Task: estimate the DFT-r2SCAN result for a neutral H interstitial in LiLa2RuO6 in P21/c (40-atom cell) (remark: not the ground state).
Answer: largest shift of a host atom 0.323 Å

Q: What does HISS give for cadmium replacing manganese in tetragonal CsMnF₄ in P4/n (sublattice concentration 1/4)?
A: The calculated widest gap near the Fermi level is 4.514 eV, the calculated gap between filled and empty levels is 4.514 eV, the net spin moment of the cell is 11 μB and the largest spin moment on one atom is 3.438 μB.